Computed values

Q: What does r2SCAN give for BaO6SrTiZr (F-43m, cubic) (uniaxial strain ∥ [001]: +1.5%)?
A: The m_e* is 0.66 m_0.

Q: What does BEEF-vdW give for Ga6IrSeTe (P-62m, hexagonal) (remark: doubtful: it includes the strain energy of another functional's geometry)?
A: The configurational energy (P-62c ordering taken as zero) is 0.461 meV per atom.

Task: estimate the HSE06 result for BaMgO6TaY (F-43m, cubic).
Answer: ρ_calc 6.935 g/cm^3, average nearest-neighbour interatomic distance 2.140 angstrom, cell length a 7.965 angstrom and ⟨d⟩ from the Y site to its 12 NNs 2.816 angstrom

Task: estimate the GLLB-SC result for CdZn2HgSe4 (I-4).
Answer: calculated band gap 1.08 eV

Task: estimate the EAM (force field) result for CoFe7 (R-3m, rhombohedral).
Answer: C44 67.30 GPa, VRH Poisson's ratio 0.305, speed of sound (longitudinal, polycrystalline) 5.906 km/s, aggregate shear-wave velocity V_S 3.125 km/s and elastic Debye temperature θ_D 458.7 K

Task: estimate the HSE06+D3(BJ) result for C5H4N2O3Se2 (P-1).
Answer: calculated band gap 3.08 eV

Q: What does PBE0 give for KHSe (P21/m) (remark: doubtful: it relaxed to a cell whose proportions differ from the given one's by over 8%)?
A: The elastic Debye temperature θ_D is 164.5 K.

Task: estimate the PBEsol result for Ag3Sn5 (Pmmm, orthorhombic).
Answer: ΔH_f 0.05 eV/atom